DFT results

| Formula | Space group | Theory | N(E) within ~0.2 eV of EF [states/eV per atom] | DOS spin polarization near EF [%] | Maximum local spin moment [μ_B] |
|---|---|---|---|---|---|
| Mn₂Rh₃Bi | P3̄m1, #164 | r²SCAN | 0.294 | 69.48 | 3.952 |